Crystal  System  Method  Remark  ⁶⁷Zn NQCC (C_Q) [MHz]
amorphous InGaZnO4 (cooled at 270 K/ps)  Zn atom (bonded to 4 O at 1.93 to 1.97 Å), defect-free, quenched sample 1  HSE06 on r2SCAN geometries  such values missed their lab check; a learned potential made the glass  16.8